Within SevenNet-l3i5 (machine-learned potential), CsBrF$_2$ [R$\bar{3}$m] (remark: doubtful: it relaxed to a cell whose proportions differ from the given one's by over 8%) is found to have an elastic stiffness constant C$_{44}$ of 0.81 GPa, a Poisson's ratio (Hill) of 0.393, a longitudinal wave speed c$_L$ in a polycrystal of 1.729 km s⁻¹, a v$_t$ (polycrystal) of 0.726 km s⁻¹ and a Θ$_D$ (elastic) of 77.17 K.
Within DFT-r2SCAN, ZnIn$_2$GeO$_6$ [P$\bar{6}$m2] is found to have a cell parameter a of 3.400 Å, a lattice constant c of 11.97 Å, a crystal density of 6.421 g/cm³ and an average nearest-neighbour interatomic distance of 1.957 Å.